Within r²SCAN-D4//ωB97X-D3(BJ), an intermediate in the gas-phase oxidative addition of SiH2Cl2 to RuH2(PF3)3 to give RuH3(SiHCl2)(PF3)3 (S = 0, new bonds formed and old bonds not yet broken) (remark: not checked against measurements) is found to have an enthalpy at 298 K with respect to the infinitely separated reactants of -135.4 kJ mol⁻¹. Within ωB97M-V//ωB97X-D3(BJ), the reactant complex of the gas-phase oxidative addition Rh(C2H4)Cp + SiHCl3 → RhH(SiCl3)(C2H4)Cp (total electron spin 0) (remark: not checked against measurements) is found to have an enthalpy at 298 K with respect to the infinitely separated reactants of -57.9 kJ mol⁻¹. Within PBE0-D3(BJ)//ωB97X-D3(BJ), an intermediate of the gas-phase ligand exchange Ir(acac)(cod) + AlI3 → Ir(cod)I + Al(acac)I2 (singlet, with both the old and the new bonds; acac: acetylacetonate, cod: 1,5-cyclooctadiene) (remark: not checked against measurements) is found to have an enthalpy at 298 K with respect to the infinitely separated reactants of -139.2 kJ mol⁻¹. Within PW6B95-D3(BJ)//ωB97X-D3(BJ), an intermediate of the gas-phase protolysis SiCl(NH2)3 + NH3 → Si(NH2)4 + HCl (singlet, whose only reacting bonds are the old H-N and the new Si-N) (remark: not checked against measurements) is found to have an enthalpy at 298 K with respect to the infinitely separated reactants of 9.1 kJ mol⁻¹. the reactant complex of the gas-phase protolysis Al(CH3CH(CH3)O)(CH3)F + HF → Al(CH3CH(CH3)O)F2 + CH4 (total electron spin 0) was studied in PW6B95-D3(BJ)//ωB97X-D3(BJ) (remark: not checked against measurements), where its enthalpy at 298 K with respect to the infinitely separated reactants equals -44.8 kJ mol⁻¹. Within r²SCAN-D4//ωB97X-D3(BJ), an intermediate of the gas-phase ligand exchange Cu(hfac)(vtms) + BH3 → CuH(vtms) + BH2OC(CF3)(CHC(CF3)(O)) (singlet, with both the old and the new bonds; hfac: hexafluoroacetylacetonate, vtms: vinyltrimethylsilane, SiC5H12) (remark: not checked against measurements) is found to have an enthalpy at 298 K with respect to the infinitely separated reactants of -85.2 kJ mol⁻¹.